Q: What does PBEsol on HSE06 geometries give for Y replacing Ge (Y_Ge) in alpha-quartz GeO₂ (P3₁21) (charge 0, spin 1/2, about C1 symmetry, nucleus: Ge with 4 O at 1.73 to 1.81 Å, 1.81 Å from the atom with the most spin) (remark: a lower, rearranged state exists; the isotropic part lacks core polarization)?
A: The isotropic component of the germanium-73 hyperfine tensor is 18.4 MHz and the ⁷³Ge axial hyperfine parameter b (defined by A∥ = a + 2b) is 0.30 MHz.

Q: What does HSE06 give for the Bi–vacancy pair (E center) (Bi_Ge–Va_Ge) in diamond-cubic Ge (at the measured lattice, charge 0, spin 1/2, about Cs symmetry, nucleus: Ge with 4 Ge at 2.45 to 2.48 Å, 2.48 Å from the atom with the most spin, mean of 2 alike) (remark: probably depends on the cell's size; sensitive to the k-mesh; rough, as it's sensitive to the k-mesh; the isotropic part lacks core polarization)?
A: The isotropic component of the germanium-73 hyperfine tensor is -6.27 MHz and the ⁷³Ge axial hyperfine parameter b (defined by A∥ = a + 2b) is -2.74 MHz.